DFT results

1. Mg2Y2Cu(1 1 0) surface [Ibam], 11.5 Å film: r2SCAN density of states within about 0.2 eV of the Fermi level 1.009 states/eV per atom
2. ScAuGa [P-6m2], mercury atom occupying a gallium lattice site, 1 in 12: GAM density of states within about 0.4 eV of the Fermi level 0.604 states/eV per atom
3. Cd4ZnHg3Se4Te4 [Cm]: MACE-MPA-0+D3(BJ) (machine-learned potential) shear modulus (Hill average) 11.47 GPa, Young's modulus (Hill average) 31.44 GPa, highest zone-centre vibration of the computed cell 195.5 cm⁻¹, energy of mixing from CdZnSeTe and CdHgSeTe in the R3m structure -1.693 meV/atom, Poisson's ratio (Hill average) 0.371, longitudinal speed of sound in a polycrystal 2.952 km/s
4. MgYAu2 [P4/mmm]: PBEsol lowest optical phonon at the zone centre (negative if imaginary) 63.51 cm⁻¹
5. NiAlNO(1 0 1) surface [P4/nmm], 9.4 Å film: HSE06 (remark: doubtful: it includes the strain energy of another functional's geometry) surface energy 0.7 J/m2
6. LiO3(1 0 0) surface [Imm2], 4.1 Å film: HSE06 (remark: doubtful: it includes the strain energy of another functional's geometry) surface energy 0.3 J/m2
7. FeTi2Si2(1 0 0) surface [P4/mbm], 9.0 Å film: PBEsol magnetic moment 0.1 μB/atom
8. Fe2Pt5Pd5 [C2/m], Cu substituting for Pd (next to 2 Fe, 4 Pd and 6 Pt), 1 in 15: HSE12s density of states within about 0.4 eV of the Fermi level 0.385 states/eV per atom, spin polarisation near the Fermi level -38.22 %, net spin moment of the cell 34.02 μB, largest spin moment on one atom 3.971 μB
9. MgZn4Se4Te(0 1 0) surface [Imm2], 8.2 Å film: HSE06 ionization potential 6.0 eV
10. Ca2CdSb2 [Pnma], (010) surface, 9.2 Å film: r2SCAN calculated smallest direct gap 1.029 eV
11. CoCu2Al4(1 1 0) surface [C2/m], 7.9 Å film: BEEF-vdW work function 4.5 eV
12. CrCo2Ge [Fm-3m]: PBEsol density of states within about 0.2 eV of the Fermi level 0.614 states/eV per atom, mean Fermi velocity 1.930 10⁵ m/s, spin polarisation near the Fermi level 98.52 %, largest spin moment on one atom 2.051 μB